Computed values

amorphous SiO2 with 4.1 OH per nm², band of the bend of SiH bonded to two Cl and O (the lower in wavenumber of 2 such; one mode per cell) at the reacting site after the step O-H* + SiHCl3 → O-SiHCl2* + HCl, 1.5 nm² cell by PBEsol (remark: not checked against measurements; one small patch, and a learned potential made the glass; the product may have lower forms) => infrared intensity (per cell, field normal to the surface) 23 km/mol
amorphous Al2O3 with 7.2 OH per nm², C atom (bonded to 3 H and C; one of 3 alike) of intact adsorbed GaEt3, coverage 0.90 per nm² by PBEsol ΔSCF on r2SCAN+rVV10 geometries (remark: its lab check passed, but had no case like this; one small patch, and a learned potential made the glass; the surface is metastable, as it has a lower form) => core-level C 1s binding energy (from the vacuum level of the adsorbate-free surface, calibrated to one measured line) 289.22 eV
amorphous InGaZnO4 (cooled at 270 K/ps), Zn atom (bonded to 4 O; to 5 O without the defect; 3.23 Å from the defect) at an O vacancy holding one H (charge +1; as H on metal; the missing O was bonded to 1 In, 1 Ga and 2 Zn; nearest metals Ga at 1.9 Å, Zn at 2.0 Å, In at 2.1 Å, Zn at 2.6 Å and Ga at 3.5 Å) by r2SCAN (remark: such values missed their lab check; a learned potential made the glass) => quadrupole coupling C_Q of ⁶⁷Zn 25.3 MHz, field-gradient asymmetry η 0.19
amorphous 3:1:2 indium-gallium-zinc oxide, Ga atom (bonded to 4 O; 2.88 Å from the defect) at interstitial H (charge +1; as a hydroxyl; nearest metals Zn at 2.4 Å, In at 2.5 Å, Ga at 2.6 Å, Ga at 2.9 Å and In at 2.9 Å) by HSE06 on r2SCAN geometries (remark: such values missed their lab check; a learned potential made the glass; includes a lasting rearrangement of the glass) => quadrupole coupling C_Q of ⁷¹Ga -14.3 MHz